Calculated properties

polar Pca2_1 Hf0.5Zr0.5O2(001) slab between the Ti faces of two TiN(111) electrodes shorted together, 8 cation planes thick, ordered alloy, at -1% biaxial strain, rock-salt TiN strained to fit the film, abrupt single-domain model, polarization counted from cubic fluorite / RPBE on r²SCAN+rVV10 geometries (remark: the same calculation in r2SCAN+rVV10 missed its lab check; includes any change in the interface's bonding) / change in the electron barrier on polarization switching (pointing away from the electrode minus toward it) 0.09 eV
acetylacetonate release AlH(acac)* → AlH* + acac* on cobalt (0001), acac: acetylacetonate / optB88-vdW//rev-vdW-DF2 (remark: this method puts whole depositions too far uphill) / reaction energy (each species adsorbed separately) 1.44 eV
Si0.5Ge0.5(100)-(2×1), with one H on each dimer atom, band of the Ge-H stretch of GeH bonded to three Si (one mode per cell) at the reacting site before the step Si-H* + MoO2Cl2 → Si-MoO2Cl* + HCl, 1.2 nm² cell / r²SCAN+rVV10 (remark: one random arrangement of the alloy) / harmonic wavenumber 2068 cm-1 / anharmonic wavenumber (Morse estimate) 1987 cm-1 / harmonic wavenumber with D in place of H 1472 cm-1
single Ba atom inserted into an organosilicate glass network (SiCOH) with a 2:3 ratio of methyl groups to Si atoms, charge state +2, averaged over cells / r2SCAN (remark: not checked against measurements; the glass is a bond-switching model; a saddle is unconfirmed) / barrier to migrate 10 Å from its lowest site 1.75 eV